DFT results

Ni2Co2SiGe3 (Pm), superlattice with 1/1 periodicity; DFT (PBEsol); DOS within ~0.4 eV of EF 0.419 states/eV per atom
TiSe2, two-dimensional crystal, bilayer, parallel stacking, Se over Ti; optB88-vdW; electron work function 5.58 eV